[r2SCAN+rVV10] orthorhombic boron nitride [No. 42], shear strain of +2.25% between the [001] and [100] directions: ⟨d_NN⟩ = 1.435 Å, shortest N nearest-neighbour distance = 1.435 Å, longest center-to-vertex distance in the N coordination polyhedron = 1.452 Å
[DFT-r2SCAN] tetragonal TaVSi2P2 [No. 99]: average volume per atom = 14.2 Å3/atom